First-principles data

We ran r2SCAN+rVV10 on 2L α-In2Se3 (tetrahedral sides outward, AbBcA/BaCcB → AbBcA/CbAaC sliding) (anion sites in capitals, lowest plane first, at a biaxial strain of -1%) (remark: this method missed its lab check; a layer's own planes slip at some shifts, so it may keep its form only by symmetry) and found that its shear domain wall width (Frenkel-Kontorova model) is 3.61 nm.
When parallel-stacked bilayer InSe switched from AbbA BccB to AbbA CaaC by interlayer sliding (layers pressed together at 1 GPa, registry given from bottom to top, anions as capital letters) is calculated with LDA (remark: the same calculation in r2SCAN+rVV10 missed its lab check), the shear domain wall width (Frenkel-Kontorova model) is 2.58 nm.
We ran r2SCAN+rVV10 on R-type 2L-MoSe2 in a sliding-induced stacking transition from AbA BcB to AbA CaC (anion sites in capitals, lowest plane first, at a biaxial strain of -1%) (remark: this method missed its lab check) and found that its shear domain wall width (Frenkel-Kontorova model) is 4.26 nm.
We ran LDA on a parallel bilayer of MoS2 sliding from AbA BcB to AbA CaC stacking (sites lettered from the bottom, anions in capitals) (remark: the same calculation in r2SCAN+rVV10 missed its lab check) and found that its shear domain wall width (Frenkel-Kontorova model) is 3.51 nm.
When a parallel bilayer of WSe2 sliding from AbA BcB to AbA CaC stacking (at +2% biaxial strain, sites lettered from the bottom, anions in capitals) is calculated with rev-vdW-DF2 (remark: the same calculation in r2SCAN+rVV10 missed its lab check; sensitive to the choice of valence shells), the shear domain wall width (Frenkel-Kontorova model) is 3.75 nm.